First-principles data

| formula | symmetry | system | method | remark | result |
|---|---|---|---|---|---|
| MgCdS2 | P3m1 | (11-20) surface, 6.1 Å film | HSE06@PBE | - | theoretical smallest direct gap 3.519 eV |
| L12 TaCo3 | - | (111)-oriented surface, slab thickness = 8.3 Å | GGA-PBEsol | - | mean distance to the nearest neighbour 2.474 Å; distance between the film's outermost nuclei 6.097 Å; shortest distance between two atoms 2.467 Å |
| Bi3SbO2S4 | - | sheet | SCAN | doubtful: it includes the strain energy of another functional's geometry | formation energy -0.57 eV per atom |
| ordered ZnS0.75Se0.25 | Cm, #8 | (010)-oriented surface, slab thickness = 9.6 Å | GGA-PBEsol | - | surface energy 0.43 J/m² |
| ordered Hg0.5Cd0.5S | P63mc, #186 | (10-10)-oriented surface, slab thickness = 7.2 Å | GGA-PBEsol | - | surface energy 0.34 J/m² |
| beta-trigermanium tetranitride | P63/m, #176 | - | GGA-PBE | - | volume 12.9 Å³ per atom |
| In2AlP2Sb | Imm2, #44 | - | GGA-PBEsol | - | formation energy -0.19 eV per atom |
| Au2SnS3 | Cc, #9 | S(Au)^{×} (site 1 of 2), cell size N_atoms = 36 | r²SCAN | - | mean outward shift of the defect site's first shell of neighbours -0.621 Å; largest shift of a host atom 1.646 Å |
| dilithium carbonate | C2/m, #12 | - | GGA-PBEsol | - | mean distance from Li to its 6 nearest neighbours 2.180 Å |
| Janus PtSSe | P3m1 | sheet, 1 layer | optB88-vdW | - | formation energy -0.33 eV per atom |
| CaLa | Pm-3m, #221 | - | GGA-PBEsol | - | volume 37.5 Å³ per atom |
| ordered Ta0.5Nb0.5Se4 | P422, #89 | (100)-oriented surface, slab thickness = 11.8 Å | GGA-PBEsol | - | surface energy 0.17 J/m² |
| In2Ga2AlP5 | R3m, #160 | (11-20)-oriented surface, slab thickness = 4.0 Å | GGA-PBE | - | electron affinity 3.67 eV |
| In2Al2BAs5 | Cm, #8 | (010)-oriented surface, slab thickness = 7.9 Å | GGA-PBEsol | - | electron affinity 4.33 eV |
| ordered W0.5Mo0.5Te2 | Cm, #8 | sheet, layer count 1 | HSE06@PBE | - | electron affinity 3.21 eV |
| HfSn3Si2Ge2O16 | Pmm2, #25 | - | MACE-MPA-0 (machine-learned potential) | - | formation energy -2.19 eV per atom |